{"compound": "Ta₂Nb₇", "space_group": "C2/m", "method": "PBEsol+DMFT", "largest lasting moment of a d shell in the paramagnet [μB]": 0.159, "largest instantaneous moment of a d shell [μB]": 1.744, "mass enhancement of the quasiparticles": 1.093}
{"compound": "Zr5MoN6", "space_group": "P-6m2", "method": "PBEsol+DMFT", "largest lasting moment of a d shell in the paramagnet [μB]": 0.232, "largest instantaneous moment of a d shell [μB]": 1.701, "mass enhancement of the quasiparticles": 1.075}
{"compound": "L10 MnNi", "space_group": "P4/mmm", "method": "PBEsol+DMFT", "largest lasting moment of a d shell in the paramagnet [μB]": 3.420, "largest instantaneous moment of a d shell [μB]": 3.601}
{"compound": "Ti₄SnGeAs₂Te₄", "space_group": "I4̄2m", "method": "PBEsol+DMFT", "largest lasting moment of a d shell in the paramagnet [μB]": 0.172, "largest instantaneous moment of a d shell [μB]": 1.628, "mass enhancement of the quasiparticles": 1.181}
{"compound": "L10 NiPt", "space_group": "P4/mmm", "method": "PBEsol+DMFT", "largest lasting moment of a d shell in the paramagnet [μB]": 0.328, "largest instantaneous moment of a d shell [μB]": 1.067, "mass enhancement of the quasiparticles": 1.643}
{"compound": "cobalt triantimonide (CoSb₃)", "space_group": "Im3̄", "system": "at 1.5 GPa", "method": "PBEsol+DMFT", "largest lasting moment of a d shell in the paramagnet [μB]": 0.031, "largest instantaneous moment of a d shell [μB]": 1.312}
{"compound": "CaFe₂SiP", "space_group": "I4mm", "method": "PBEsol+DMFT", "largest lasting moment of a d shell in the paramagnet [μB]": 0.325, "largest instantaneous moment of a d shell [μB]": 1.683, "mass enhancement of the quasiparticles": 1.425}
{"compound": "Rb₂MoCl₄Br₂", "space_group": "I4/mmm", "system": "at the lattice parameters of Cs₂MoCl₄Br₂", "method": "PBEsol+DMFT", "largest lasting moment of a d shell in the paramagnet [μB]": 1.877, "largest instantaneous moment of a d shell [μB]": 2.283}
{"compound": "Mn₆Al₂GaSi₃", "space_group": "Immm", "method": "PBEsol+DMFT", "largest lasting moment of a d shell in the paramagnet [μB]": 1.944, "largest instantaneous moment of a d shell [μB]": 2.560}
{"compound": "ZrRuCo₂C", "space_group": "P4/mmm", "method": "PBEsol+DMFT", "largest lasting moment of a d shell in the paramagnet [μB]": 0.178, "largest instantaneous moment of a d shell [μB]": 1.495, "mass enhancement of the quasiparticles": 1.395}
{"compound": "CsVTe₃", "space_group": "C222₁", "method": "PBEsol+DMFT", "largest lasting moment of a d shell in the paramagnet [μB]": 0.260, "largest instantaneous moment of a d shell [μB]": 1.944, "mass enhancement of the quasiparticles": 1.232}
{"compound": "TaNi", "space_group": "P4/mmm", "method": "PBEsol+DMFT", "largest lasting moment of a d shell in the paramagnet [μB]": 0.087, "largest instantaneous moment of a d shell [μB]": 1.058, "mass enhancement of the quasiparticles": 1.163}
{"compound": "Mn5Os", "space_group": "Cmmm", "method": "PBEsol+DMFT", "largest lasting moment of a d shell in the paramagnet [μB]": 0.871, "largest instantaneous moment of a d shell [μB]": 2.213, "mass enhancement of the quasiparticles": 1.978}
{"compound": "iron disilicide (FeSi₂)", "space_group": "P4/mmm", "method": "PBEsol+DMFT", "largest lasting moment of a d shell in the paramagnet [μB]": 0.186, "largest instantaneous moment of a d shell [μB]": 1.571, "mass enhancement of the quasiparticles": 1.359}
{"compound": "Ta₃V₂CN₄", "space_group": "P6̄m2", "method": "PBEsol+DMFT", "largest lasting moment of a d shell in the paramagnet [μB]": 0.197, "largest instantaneous moment of a d shell [μB]": 1.730, "mass enhancement of the quasiparticles": 1.240}
{"compound": "MnCo₂Ge", "space_group": "Fm3̄m", "system": "at 2.5 GPa", "method": "PBEsol+DMFT", "largest lasting moment of a d shell in the paramagnet [μB]": 3.378, "largest instantaneous moment of a d shell [μB]": 3.562}